DFT results

## Si4O5N2/Si(001), Si dangling bond (backed by three Si, a centre of the Pb family) with added SH near the interface, Si side of interface 1, d = 0.9 Å
hybrid DFT (HSE06) results
remark: one site in one model; one charge is only metastable; a lower structure may be missing; the passivant also bonds to other atoms; this method missed its lab check
Fermi energy relative to the Si VBM at which charge states +1 and 0 are equally stable: -1.61 eV

## an O vacancy near the interface of HfO2/SiO2 on Si(001) (model 2), 1.1 Å into the amorphous HfO2 from interface 3, the second interface of SiO2 with HfO2, at a site bonded to 2 Hf + 1 Si
DFT (r2SCAN) results
remark: one site in one model; one charge is only metastable; the same calculation in HSE06 missed its lab check
Fermi energy relative to the Si VBM at which charge states +1 and 0 are equally stable: -0.57 eV

## Cu_Si–H complex near the Si(001)/SiO2 interface, Si side of interface 1, d = 3.6 Å
hybrid DFT (HSE06) results
remark: one site in one model; one charge is only metastable; not checked against measurements
Fermi energy relative to the Si VBM at which charge states -1 and -2 are equally stable: 1.15 eV